DFT results

Calculations on a surface In atom (bonded to 4 O, and to Cl of the adsorbate; 1.1 Å below the adsorbate-free surface's top heavy atom) beside intact adsorbed GaCl3 on bare a-InGaZnO$_{4}$ (adsorption density 0.86 nm⁻²) with r²SCAN ΔSCF on r²SCAN+rVV10 geometries (remark: its lab check passed, but had no case like this; one small patch, and a learned potential made the glass; partly dissociated, with a bond stretched by over 18%; its calibration, in a metal, may not carry over) yield an In 3d5/2 binding energy (referenced to the vacuum level of the adsorbate-free surface, calibrated to one measured line) of 450.47 eV.